Computed values

SrAuIn (Pnma) | r2SCAN+rVV10 | shear modulus G: 22 GPa | Young's modulus (Y): 60 GPa